Calculated properties

compound, case, theory, remark, out-of-plane polar cation-anion offset in cation plane 7 [Å], out-of-plane polar cation-anion offset in cation plane 8 [Å]
short-circuited TiN(111)/Al0.67Sc0.33N(0001)/TiN(111) capacitor with a wurtzite film and Ti-terminated electrodes, "8 cation planes thick, ordered alloy with zigzag chains of the rarer cation, rock-salt TiN strained to fit the film, single domain, with Ga in place of all the outermost cations at its top interface, polarized away from the top interface, planes counted from the interface that the polarization points away from", r2SCAN+rVV10, not checked against measurements; the electrode is strained by up to 5.6%; an interface reacted, 0.57, 0.61